Simulation summary

GdTeAt in #59; r2SCAN+rVV10; sizes of spin moments (with spin-orbit coupling, Gd) 7.00 μB
OsTiSrO6 in #5; r2SCAN; sizes of spin moments (with spin-orbit coupling, Os) 0.77 μB
PuMnBa2O6 in #225; r2SCAN+U; sizes of spin moments (with spin-orbit coupling, Mn) 3.86 μB; sizes of spin moments (with spin-orbit coupling, Pu) 2.42 μB; net spin moment (with spin-orbit coupling) 6.86 μB per formula unit
PtGd2RaO5 in #127; r2SCAN; sizes of spin moments (with spin-orbit coupling, Gd) 6.82 μB
PuLi2F8 in #139; r2SCAN+U; sizes of spin moments (with spin-orbit coupling, Pu) 1.93 μB; net spin moment (with spin-orbit coupling) 1.92 μB per formula unit
MnCoSb in Fm-3m; r2SCAN; sizes of spin moments (with spin-orbit coupling, Co) 0.87 μB; net spin moment (with spin-orbit coupling) 3.65 μB per formula unit
NpInPbBr6 in #163; r2SCAN+rVV10; sizes of spin moments (with spin-orbit coupling, Np) 3.63 μB
Ga3IrCo2Zr3 in #189; r2SCAN; sizes of spin moments (with spin-orbit coupling, Co) 1.05 μB
IrCoTlCl6 in #5; r2SCAN+U+rVV10; sizes of spin moments (with spin-orbit coupling, Co) 2.67 μB
SrPuO8Se2 in #2; r2SCAN+U; sizes of spin moments (with spin-orbit coupling, Pu) 1.53 μB; net spin moment (with spin-orbit coupling) 1.87 μB per formula unit
CsYbTe4 in P4/nbm; r2SCAN+rVV10; sizes of spin moments (with spin-orbit coupling, Yb) 0.32 μB
NiMnIO6 in C2/c; r2SCAN+U; sizes of spin moments (with spin-orbit coupling, Ni) 1.62 μB; sizes of spin moments (with spin-orbit coupling, Mn) 3.65 μB; net spin moment (with spin-orbit coupling) 6.00 μB per formula unit